Computed values

According to HSE06, a N_Ga center in GaN (-2 charge state, S = 1, near-C1 symmetry) (remark: the state is in doubt; the ground state is unsure) has a spin population summed over all Ga atoms of 0.17 electrons and a spin population summed over all N atoms of 1.83 electrons.

According to PBEsol on HSE06 geometries, the V_P–Si_Ga complex in GaP (-1 charge state, S = 1/2, symmetry close to C1) (remark: a lower, rearranged state exists) has a spin population summed over all Ga atoms of 0.55 electrons, a spin population summed over all P atoms of 0.39 electrons and a spin population summed over all Si atoms of 0.06 electrons.

According to r2SCAN on HSE06 geometries, the Mg_Ga–In_Ga complex in beta-Ga2O3 (C2/m) (charge +1, spin 1, on the Ga site with 6 O at a mean 2.00 Å and the Ga site with 6 O at a mean 2.00 Å, about C1 symmetry) has a spin population summed over all Ga atoms of -0.04 electrons, a spin population summed over all In atoms of 0.00 electrons, a spin population summed over all Mg atoms of -0.01 electrons and a spin population summed over all O atoms of 2.05 electrons.

At the DD-PBE0 on HSE06 geometries level, the V_Ge–Ga_Ge complex in Ge (experimental lattice parameters, q = -2, S = 1/2, approximately Cs symmetry) (remark: probably depends on the cell's size; sensitive to the k-mesh) shows a spin population summed over all Ga atoms of 0.00 electrons and a spin population summed over all Ge atoms of 1.00 electrons.

According to PBEsol on HSE06 geometries, Ga on Sn's site next to Zn on Sn's site in rutile SnO2 (P42/mnm) (charge -2, spin 1/2, about Cs symmetry) has a spin population summed over all Ga atoms of -0.01 electrons, a spin population summed over all O atoms of 1.03 electrons, a spin population summed over all Sn atoms of -0.02 electrons and a spin population summed over all Zn atoms of 0.00 electrons.

According to r2SCAN on HSE06 geometries, the N_O–N_O complex in InGaZnO4 (P2/m) (row-ordered Ga/Zn, charge state -1, S = 1/2, at the O site (2 Ga + 2 Zn, average distance 2.03 Å) and the O site (2 Ga + 2 Zn, average distance 2.03 Å), approximately C1 symmetry) has a spin population summed over all Ga atoms of -0.02 electrons, a spin population summed over all In atoms of 0.00 electrons, a spin population summed over all N atoms of 0.82 electrons, a spin population summed over all O atoms of 0.17 electrons and a spin population summed over all Zn atoms of 0.03 electrons.